First-principles data

| Crystal | Symmetry | Case | Method | Remark | Formation enthalpy [eV] |
|---|---|---|---|---|---|
| RuAl2 | Fddd | neutral Al-on-Ru antisite, 24-atom cell, Ru-rich | PBEsol | - | 4.86 |
| CsRbTeSe$_4$ | Cm, No. 8 | neutral Te-on-Se antisite (site 2 of 2), 28-atom cell, from the pure elements | PBE | doubtful: it includes the strain energy of another functional's geometry | 0.25 |
| δ′-Ti$_2$N | - | neutral Ti self-interstitial, 30-atom cell, Ti-rich | PBEsol | - | 4.02 |
| H$_2$CdGeO$_4$ | Pm, No. 6 | neutral vacancy on the Cd sublattice, 32-atom cell, from the pure elements | PBEsol | - | 4.51 |
| InAl$_2$P$_2$As | Imm2, No. 44 | neutral As-on-In antisite, 30-atom cell, from the pure elements | PBE | doubtful: it includes the strain energy of another functional's geometry | 1.53 |
| HfZrCN | R3m, No. 160 | neutral vacancy on the C sublattice, 28-atom cell, from the pure elements | PBEsol | - | 1.69 |
| CoNi$_2$Si$_6$ | Immm, No. 71 | neutral Co-on-Ni antisite, 36-atom cell, from the pure elements | SCAN | doubtful: it includes the strain energy of another functional's geometry | -0.34 |
| Ge$_5$Si | P6$_3$mc, No. 186 | neutral vacancy on the Ge sublattice (site 1 of 5), 36-atom cell, Ge-rich | PBE | doubtful | 2.23 |
| CsAuBr3 perovskite | I4/mmm, tetragonal | v_Au× center (2-fold site), 30-atom cell, from the pure elements | LDA | - | 0.18 |
| willemite-II Si3N4 | I-43d | neutral N vacancy, 28-atom cell, N-rich | PBE | doubtful | 5.00 |
| chalcopyrite CuBS$_2$ | - | neutral vacancy on the Cu sublattice, 32-atom cell, from the pure elements | PBEsol | - | 0.62 |
| RbNaH$_2$O$_2$ | Pm, No. 6 | neutral vacancy on the O sublattice (6-fold site), 36-atom cell, from the pure elements | PBE+D4 | doubtful: it includes the strain energy of another functional's geometry | 3.65 |
| Li$_2$HfF$_6$ | P$\bar{3}$1m, No. 162 | neutral Hf-on-Li antisite, 27-atom cell, from the pure elements | MACE-MPA-0 (machine-learned potential) | - | 5.97 |
| ZrTiN$_2$ | R$\bar{3}$m, No. 166 | neutral vacancy on the Zr sublattice, 28-atom cell, from the pure elements | PBEsol | - | 2.92 |
| HfZrGe$_2$O$_8$ | I$\bar{4}$, No. 82 | neutral vacancy on the Ge sublattice (site 2 of 2), 24-atom cell, from the pure elements | PBEsol | doubtful: it includes the strain energy of another functional's geometry | 11.56 |
| In$_3$Al$_5$P$_8$ | Cm, No. 8 | neutral In self-interstitial, 32-atom cell, from the pure elements | r2SCAN | doubtful: it includes the strain energy of another functional's geometry | 5.15 |
| WMoS$_4$ | P$\bar{6}$m2, No. 187 | neutral vacancy on the W sublattice, under +3% of biaxial strain in the (0001) plane, 24-atom cell, from the pure elements | PBE+D3(BJ) | - | 6.25 |
| Ba$_2$YInTe$_5$ | P2$_1$, No. 4 | neutral Te-on-In antisite, 36-atom cell, from the pure elements | MACE-MPA-0 (machine-learned potential) | - | 1.63 |
| TiSn$_2$S$_4$Se$_2$ | P3m1, No. 156 | neutral vacancy on the Se sublattice (next to 3 Ti), 36-atom cell, from the pure elements | rev-vdW-DF2 | - | 2.12 |
| Al$_2$S$_3$ | R$\bar{3}$c, No. 167 | neutral Al self-interstitial, 30-atom cell, Al-rich | PBEsol | - | 3.03 |
| MgBe$_3$O$_4$ | Cm, No. 8 | neutral Mg-on-Be antisite (site 3 of 3), 32-atom cell, from the pure elements | SCAN | doubtful: it includes the strain energy of another functional's geometry | 0.35 |
| GaP | I$\bar{4}$m2, No. 119 | neutral vacancy on the Ga sublattice, under +1.2% of biaxial strain in the (001) plane, 32-atom cell, P-rich | LDA | doubtful: it includes the strain energy of another functional's geometry | 3.91 |
| Nb$_2$MoN$_3$ | Cmcm, No. 63 | neutral vacancy on the Nb sublattice, 36-atom cell, from the pure elements | r2SCAN | - | 0.61 |
| MoN | P6$_3$/mmc, No. 194 | neutral N self-interstitial, 32-atom cell, Mo-rich | MACE-MPA-0 (machine-learned potential) | - | 4.53 |
| WTe$_2$ | - | neutral vacancy on the Te sublattice in a sheet, 36-atom cell, Te-rich | MACE-MPA-0 (machine-learned potential) | - | 1.54 |
| Y$_2$TaNbO$_8$ | P2, No. 3 | neutral vacancy on the O sublattice (site 2 of 4), 24-atom cell, from the pure elements | PBEsol | doubtful: it includes the strain energy of another functional's geometry | 6.52 |
| InCu$_7$O$_4$ | P2/m, No. 10 | neutral vacancy on the Cu sublattice (site 4 of 4), 24-atom cell, from the pure elements | PET-OMat-S (machine-learned potential) | - | -0.13 |
| FeNiSi4 | R-3m | neutral Si-on-Ni antisite, 24-atom cell, from the pure elements | PBE | - | 2.20 |
| wurtzite SiC | - | neutral vacancy on the C sublattice, under -0.75% of biaxial strain in the (0001) plane, 48-atom cell, Si-rich | r2SCAN | - | 4.76 |
| WMoS$_2$Se$_2$ | Pm, No. 6 | neutral vacancy on the Mo sublattice (site 2 of 2), 24-atom cell, from the pure elements | r2SCAN+D3(BJ) | - | 5.81 |
| LaScSb | I4/mmm, No. 139 | neutral Sc-on-La antisite, 30-atom cell, from the pure elements | PET-MAD-S 1.6 (machine-learned potential) | - | 0.83 |
| SiGe5N8 | Pm | neutral Ge vacancy (site 3 of 5), 28-atom cell, from the pure elements | SevenNet-l3i5 (machine-learned potential) | - | 8.95 |